Computed values

With r²SCAN, against HSE06's band edges, we obtain for Ge on O's site in CaO3 (Aea2) a deepest defect transition level, from the nearer of the VBM and CBM of 1.96 eV.
Calculations on Niᵢ in BaGe₂O₅ (Cmce) with r²SCAN, against HSE06's band edges yield a deepest defect transition level, from the nearer of the VBM and CBM of 1.89 eV.
With r²SCAN+rVV10, against HSE06's band edges, we obtain for As_Se in CsI₃Re₆Se₈ (P2₁/c) a deepest defect transition level, from the nearer of the VBM and CBM of 0.32 eV, a depth of the donor charge transition level from the CBM of 1.48 eV, an acceptor energy level EA measured from the top of the valence band of 0.32 eV, a classical barrier for nonradiative carrier capture of 4.44 eV and an E_peak of the acceptor emission of 1.32 eV.
With r²SCAN, against HSE06's band edges, we obtain for Beᵢ in O₈Ti₃Zn₂ (P6₃mc) a deepest defect transition level, from the nearer of the VBM and CBM of 0.68 eV.
Calculations on Hᵢ in BiCsHgSe₃ (Cmcm) with r²SCAN+rVV10, against HSE06's band edges yield a deepest defect transition level, from the nearer of the VBM and CBM of 0.32 eV, a depth of the donor charge transition level from the CBM of 0.32 eV, an acceptor energy level EA measured from the top of the valence band of 1.38 eV and a formation energy of H_i⁺ at the VBM of 0.19 eV.
With r²SCAN+rVV10, against HSE06's band edges, we obtain for Gaᵢ in Bi₃SbTe₆ (P2₁/m) a deepest defect transition level, from the nearer of the VBM and CBM of 0.30 eV.
With r²SCAN+rVV10, against HSE06's band edges, we obtain for Ge_P in Mg₃P₂ (P3̄m1) a deepest defect transition level, from the nearer of the VBM and CBM of 0.52 eV, a germanium donor binding energy of 1.72 eV and a Ge acceptor level above the valence band maximum of 0.52 eV.
Calculations on Si on P's site in ZnGaPS (R3m) with r²SCAN, against HSE06's band edges yield a deepest defect transition level, from the nearer of the VBM and CBM of 0.59 eV and a depth of the impurity acceptor level above the top of the valence band of 0.59 eV.
Calculations on Hᵢ in Al₂Ba₃P₄ (C2/c) with r²SCAN+rVV10, against HSE06's band edges yield a deepest defect transition level, from the nearer of the VBM and CBM of 0.80 eV, a depth of the donor charge transition level from the CBM of 0.96 eV, an acceptor energy level EA measured from the top of the valence band of 0.80 eV and a formation energy of H_i⁺ at the VBM of 0.21 eV.
Calculations on Pᵢ in ordered In₁.₅Ga₀.₅O₃ (R3̄) with r²SCAN, against HSE06's band edges yield a deepest defect transition level, from the nearer of the VBM and CBM of 1.31 eV.
With r²SCAN, against HSE06's band edges, we obtain for P_S in Al₅CuS₈ thiospinel a deepest defect transition level, from the nearer of the VBM and CBM of 0.41 eV and a depth of the impurity acceptor level above the top of the valence band of 0.41 eV.
Calculations on As_Se in Nd₂Se₄Sr (I4̄2d) with r²SCAN+rVV10, against HSE06's band edges (remark: 4f levels left out) yield a deepest defect transition level, from the nearer of the VBM and CBM of 0.98 eV, a depth of the donor charge transition level from the CBM of 1.54 eV and a depth of the impurity acceptor level above the top of the valence band of 0.98 eV.